DFT results

At the r²SCANh level, tetragonal NaCa2NiCl3 (No. 123) shows a calculated E_g of 1.7 eV.
According to G0W0 with spin-orbit coupling, tetragonal Na8HgTe4 (No. 123) has a calculated E_g of 2.2 eV.
According to HSE06, orthorhombic Ag2CuAsS4 (No. 31) has a calculated E_g of 1.2 eV.
According to r²SCAN, suanite (dimagnesium diborate) has a calculated E_g of 6.1 eV.
According to HSE06, Sr3Ga3Ge2SbO14 (P321) has a calculated E_g of 5.0 eV.
According to r²SCAN, orthorhombic Rb2NiAs2 (No. 63) has a calculated E_g of 0.5 eV.
According to r²SCANh, orthorhombic Hf2N2Po (No. 71) has a calculated E_g of 0.9 eV.
When La2Se3 (I-43d) is measured, the band gap is 2.3 eV. According to HSE06+D3, La2Se3 (Pnma) has a calculated E_g of 1.2 eV.
According to HSE06, Sr5O4 (I4/m) has a calculated E_g of 0.6 eV.
At the r²SCAN level, orthorhombic FePd3Cd (No. 65) shows a calculated E_g of 0.0 eV.
According to r²SCAN+rVV10, monoclinic YMgSiO4F (No. 15) has a calculated E_g of 6.1 eV.
According to r²SCAN, PdInSb (Cmce) has a calculated E_g of 0.0 eV.
According to HSEsol, triclinic SnMoO4F2 (No. 2) has a calculated E_g of 4.5 eV.
According to HSE06, rhombohedral K2BiNbO6 (No. 146) has a calculated E_g of 2.6 eV.
According to r²SCAN, tetragonal RbAg2Se2 (No. 139) has a calculated E_g of 0.0 eV.
At the r²SCAN level, orthorhombic SrCa5Cd2O8 (No. 65) shows a calculated E_g of 2.5 eV.